compound & symmetry & case & theory & result \\
\hline
N3NbTa2 & P-6 & +0.75% biaxial strain in the (0001) plane & r2SCAN & electronic DOS in a window of about ±0.2 eV centered on the Fermi energy 0.097 states/eV per atom; E_strained − E_unstrained 2.469 meV atom⁻¹; mean biaxial stress (tension positive) 4.796 GPa \\
As4BGa4N & Imm2 & - & PBEsol & electronic DOS in a window of about ±0.2 eV centered on the Fermi energy 0.113 states/eV per atom \\